Formula; Space group; Case; Theory; Remark; Result
amorphous phase of In-Ga-Zn-O with 2:1:3 cation stoichiometry; -; "O atom (bonded to 2 In and 1 Ga; 3.77 Å from the defect) at interstitial H (charge -1; as H on metal; nearest metals Zn at 1.7 Å, Ga at 1.8 Å, In at 2.6 Å, Ga at 3.0 Å and Zn at 3.0 Å)"; r²SCAN; "not checked against measurements; a learned potential made the glass; usually not the lowest form at this charge; without the cell's charged background, about 0.2 eV higher per unit of positive charge; with the core hole its sign may differ"; "O 1s binding energy shift in the initial-state approximation, relative to the O mean in the pristine film -0.47 eV; defect-induced initial-state shift in the O 1s binding energy of the same atom -0.04 eV"
gaseous SnCl3(OH); -; name: trichloro(hydroxo)tin; G0W0@ωB97X-D3(BJ)//ωB97X-D3(BJ); -; binding energy of occupied level 1, counted from the highest, with levels of like energy grouped 12.3 eV
gaseous AsH(NEtMe)2; -; name: bis(ethylmethylamino)arsine; PBE0-D3(BJ)//ωB97X-D3(BJ); "not checked against measurements; the ion is at best metastable"; "EA (adiabatic) -0.43 eV; E(neutral) − E(anion) at the anion's equilibrium geometry 0.99 eV"
fluorinated (-111) surface of monoclinic HfO2 with 18.3 F atoms per nm²; -; Si atom (bonded to O and 3 C) of intact adsorbed SiMe3(OMe), coverage = 0.76/nm2; r²SCAN ΔSCF on r²SCAN+rVV10 geometries; "its lab check passed, but had no case like this; the surface is metastable, as it has a lower form; a bond of the surface opens"; E_B(Si 2p3/2) (adsorbate-free surface E_vac = 0, calibrated to one experimental line) 108.13 eV
H3PO4 attack on a ScCl2(H2O)-NHSc(OH)2(H2O) cluster representing ScN with Sc–N bond rupture in aqueous medium; -; explicit solvation by 3 further H2O, 1 mol dm⁻³ etchant, mechanism in which the metal first coordinates the new ligand; LC-ωPBE-D3(BJ)/SMD//B3LYP-D4; "this method missed its lab check; includes the metal's uptake of water; the metal may hold too few waters; forms with a further bridge, which can be much lower, were left out"; "free energy of the pre-reaction complex with respect to the isolated reactants at 25 °C -120.1 kJ/mol; ΔG_TS1 relative to the sum of the isolated reactants (Sc–O bond making, T = 25 °C) -107.9 kJ/mol; intermediate free energy referenced to the free reactants (bond not yet broken, entering group other than water bonded to the metal, 25 °C) -157.4 kJ/mol; Gibbs free energy of the product complex relative to the separated reactants at 25 °C -204.0 kJ/mol"
a-InGaO (In:Ga = 2:1); -; "In atom (bonded to 5 O; 3.22 Å from the defect) at an O vacancy (charge 0; the missing O was bonded to 3 In; nearest metals In at 1.7 Å, In at 2.0 Å, In at 2.2 Å, In at 3.2 Å and In at 3.3 Å)"; HSE06 on r²SCAN geometries; "such values missed their lab check, which had only other elements; a learned potential made the glass"; ¹¹⁵In quadrupolar coupling constant C_Q 423 MHz
alpha-Al2O3; R-3c; Ca on Al's site next to interstitial H, charge +1, spin 1/2, about C1 symmetry, nucleus: Al with 6 O at 1.79 to 2.24 Å, 2.24 Å from the atom with the most spin; PBEsol on HSE06 geometries; -; "²⁷Al nuclear quadrupole coupling constant (NQCC) -7.68 MHz; Voronoi spin population of the atom -0.002 electrons"
hexagonal VN; P-6m2, hexagonal; Li impurity, chemical potentials bounded by the elemental phases or spontaneous vacancy formation, competing compounds not considered; PBEsol on r²SCAN geometries; "not checked against measurements; this route is in doubt"; "activation energy for interstitial diffusion at equilibrium under V-rich conditions, referenced to the most stable site 3.96 eV; activation energy for interstitial diffusion at equilibrium under N-rich conditions, referenced to the most stable site 6.72 eV"
amorphous phase of In-Ga-Zn-O with 5:1:6 cation stoichiometry; -; "O atom (bonded to 1 In, 1 Ga and 1 Zn; 3.00 Å from the defect) at an O vacancy (charge 0; the missing O was bonded to 3 In; nearest metals In at 1.5 Å, In at 2.2 Å, In at 2.6 Å, In at 3.5 Å and Zn at 3.5 Å)"; LAK on r²SCAN geometries; "such values missed their lab check; a learned potential made the glass; includes a lasting rearrangement of the glass"; ¹⁷O quadrupole coupling constant (C_Q) 3.43 MHz
HfZrO4; Pc, monoclinic; substitutional Ag on the Hf site (AgHf), polar orthorhombic phase, Hf and Zr in alternate (001) planes, charge 0, spin 1/2, about C1 symmetry, nucleus: O with 2 Zr at 2.09 to 2.10 Å, 1 O at 2.20 Å, 1 Ag at 2.53 Å and 1 Hf at 2.69 Å, with the most spin; r²SCAN on HSE06 geometries; in a test radical the isotropic part was over 25% off the all-electron value; "isotropic ¹⁷O hyperfine constant A_iso -72.1 MHz; ¹⁷O dipolar hyperfine coupling T (A∥ = a_iso + 2T) -85.1 MHz"
gaseous SiCl3(NH2); -; name: aminotrichlorosilane; G0W0@ωB97X-D3(BJ)//ωB97X-D3(BJ); -; "binding energy of occupied level 7, counted from the highest, with levels of like energy grouped 15.6 eV; binding energy of occupied level 8, counted from the highest, with levels of like energy grouped 17.9 eV; binding energy of occupied level 9, counted from the highest, with levels of like energy grouped 18.4 eV"
c-Si; -; Sb–Te defect pair (SbSi–TeSi), total magnetic moment 1 μB for q = +2 and 0 μB for q = +1; r²SCAN; "it has rearranged away from the named sites; the pair isn't bound at some charges; such values missed their lab check"; relaxation energy in charge state +1, from the equilibrium geometry of charge state +2 0.20 eV
a-InZnO (In:Zn = 1:2); -; O atom (bonded to 4 Zn at 1.93 to 2.17 Å), defect-free, melt-quenched sample 3; r²SCAN with semicore states; "such values missed their lab check; a learned potential made the glass"; ¹⁷O quadrupole coupling constant (C_Q) -2.58 MHz
the reaction CCHC(O)O* → CCHCO* + O* on Pt(111); -; -; rev-vdW-DF2; not checked against measurements; ΔE of reaction with adsorbates at infinite separation 0.30 eV
MgAl2O4 spinel; -; substitutional Nb on the Mg site (NbMg); DD-RSH-CAM; a charge may not be stable; lowest stable charge state -3 e
hexagonal La2O3; P-3m1; Ti on La's site, net spin 0 μB at charge +1 and 1 μB at charge 0; HSE; "the host also self-traps holes; such values missed their lab check"; photoluminescence linewidth at 0 K for recombination of a valence-band hole with the defect in charge state 0 0.57 eV
a single Bi adatom at a B step (with a triangular microfacet) of Ag(111); -; -; RPBE; the same calculation in r2SCAN+rVV10 missed its lab check on barriers; "upper-terrace surface diffusion activation energy, hop mechanism 0.027 eV; step-edge diffusion barrier (hopping along the step's foot) 0.327 eV; energy barrier for an adatom at the upper step edge to hop down to the lower terrace 0.597 eV; E_ES (hopping), descent saddle relative to terrace saddle 0.520 eV; energy barrier for an adatom at the upper step edge to descend by exchange with a step-edge atom 0.008 eV; ES barrier for descent by exchange, E_saddle(step) − E_saddle(terrace) -0.070 eV"
F solute at the Σ19 (116)/[1-10] symmetrical tilt grain boundary of bcc W; -; 0.62 nm² per solute atom; RPBE; only its sign in r2SCAN was checked against measurements; Rice-Wang change in work of separation per solute atom, solute at its most stable site on either fracture surface (negative if embrittling) -3.55 eV
a-GaZnO (Ga:Zn = 1:1); -; "O atom (bonded to 1 Ga and 2 Zn; 2.97 Å from the defect) at interstitial H (charge -1; as H on metal; nearest metals Zn at 1.7 Å, Zn at 1.7 Å, Ga at 2.6 Å, Ga at 3.0 Å and Zn at 3.4 Å)"; HSE06 on r²SCAN geometries; "such values missed their lab check; a learned potential made the glass; the structure isn't a minimum in HSE06; usually not the lowest form at this charge"; ¹⁷O quadrupole coupling constant (C_Q) 5.55 MHz
beta-Ga2O3; -; substitutional Mn on the Ga site (MnGa), octahedral Ga position, charge q = 0, spin moment 4 μ_B, defect density 1e20 cm⁻³, isotropic average; HSE06 (partly with r²SCAN force constants) + T-matrix and Boltzmann transport; "the same calculation in r2SCAN missed its lab check; leaves out scattering by the defect's spin or reorientation; probably a little high, from the phonon mesh"; "loss of lattice thermal conductivity (LTC) at 300 K 4.3 %; 300 K thermal resistivity rise due to defects 2.8 m K/kW"
clean p(2×2)-reconstructed Si0.5Ge0.5(100) surface with asymmetric dimers; -; "surface Si atom (bonded to Si and 2 Ge, and to As of the adsorbate; 0.7 Å below the adsorbate-free surface's top heavy atom) beside intact adsorbed AsH3, coverage = 0.82/nm2"; r²SCAN on r²SCAN+rVV10 geometries; "one random arrangement of the alloy; at best metastable, as a reacted form is lower"; "Bader effective charge of silicon in the ground state 0.20 e; final-state Bader charge of Si, including the core-hole charge -0.58 e"
amorphous phase of In-Ga-Zn-O with 2:1:1 cation stoichiometry; -; "Ga atom (bonded to 5 O; 3.08 Å from the defect) at an O vacancy holding one H (charge +1; as H on metal; the missing O was bonded to 3 In; nearest metals In at 1.9 Å, In at 2.1 Å, In at 2.3 Å, In at 3.1 Å and Ga at 3.3 Å)"; r²SCAN; "such values missed their lab check; a learned potential made the glass"; "⁷¹Ga C_Q 15.4 MHz; asymmetry parameter η of the electric field gradient tensor 0.09"
gaseous Mo(O2CH)3; -; name: tris(formato)molybdenum; binary-encounter-Bethe (BEB) theory on G0W0 levels//ωB97X-D3(BJ); not checked against measurements; "total ionisation cross section σ_ion for 70 eV electrons 19.6 Å²; total ionisation cross section σ_ion for 100 eV electrons 20.1 Å²; total ionisation cross section σ_ion for 200 eV electrons 17.2 Å²; total ionisation cross section σ_ion for 500 eV electrons 10.7 Å²; total ionisation cross section σ_ion for 1000 eV electrons 6.64 Å²"
wurtzite GaN; P63mc, hexagonal; B–In defect pair (BGa–InGa), charge +1, C1 symmetry, local vibrational mode: the 8th highest of 9, in a phonon gap; r²SCAN; -; "fraction of the mode's kinetic energy on one N atom 1.55 Å from the defect B atom 0.24; fraction of the mode's kinetic energy on one N atom 1.51 Å from the defect B atom 0.22; fraction of the mode's kinetic energy localized on the defect's B atom 0.18; fraction of the mode's kinetic energy on one N atom 1.52 Å from the defect B atom 0.18"